First-principles data

* TiTa6Nb2 (space group P-3m1): PET-OMat-S (machine-learned potential) Hill shear modulus 28.29 GPa, VRH-averaged elastic modulus E 80.39 GPa, elastic stiffness constant C11 204.9 GPa, elastic stiffness constant C12 153.8 GPa, elastic stiffness constant C13 149.5 GPa, elastic stiffness constant C33 208.3 GPa
* Hf2Sn3S4Se6 (space group P3m1), -0.75% equibiaxial strain in (0001): r2SCAN+D3(BJ) calculated energy gap 0.67 eV
* Rh2Cu7 (space group P-31m): GGA-PBEsol lowest zone-center optical phonon frequency (negative if imaginary) 98.17 cm^-1
* Fe2P2O7 (space group C2/m), +1% axial strain in the [010] direction: DFT-LDA largest single-site spin moment (m_max) 3.592 μB, E_strain 0.315 meV per atom, longitudinal stress in uniaxial tension (+) or compression (−) 0.896 GPa
* LaInS2 (space group R-3m), +1.5% biaxial strain in the (0001) plane: r²SCAN calculated energy gap 1.83 eV
* ThCr2Si2-type SmCo2P2, -0.8% axial strain in the [001] direction: r2SCAN+SOC (remark: doubtful: the cells may be in different spin or electronic states, so their differences needn't come from the stated change) magnetization M 1.38 Bohr magnetons per atom
* Cs2ScI5 (space group P4/mmm), [001] axis strained by +1.5%, remaining dimensions unchanged: HSE (remark: doubtful) conduction-band effective mass 2.47 m_e
* NaInSe2 (space group I-42d): PET-MAD-S 1.6+D3(BJ) (machine-learned potential) ΔH_f -1.00 eV/atom
* CaS2 (space group C2/c): HSE volume per atom 22.4 A^3/atom
* C4Cl2F6Te (space group C2/c): r2SCAN+D3(BJ) volume per atom 17.0 A^3/atom
* Ge3Sn3C4 (space group R3m): SevenNet-l3i5 (machine-learned potential) (remark: doubtful: it relaxed to a cell whose proportions differ from the given one's by over 8%) volume per atom 16.1 A^3/atom
* Ti4N2O5 (space group I4cm): HSE ΔH_f -2.58 eV/atom
* OsS2I12 (space group C2/m): rVV10 volume per atom 39.8 A^3/atom
* GaMnRh2 (space group P4/mmm): MVS calculated energy gap 0.00 eV
* CrS2 (space group Pa-3): DFT-LDA volume per atom 14.4 A^3/atom
* AsSb (space group P21/m): r2SCAN+rVV10 density of states within about 0.2 eV of the Fermi energy 0.159 states/eV per atom, Fermi-surface average of v_F 5.732 10⁵ m/s, ΔE (vs. C2/m phase) 72.71 meV per atom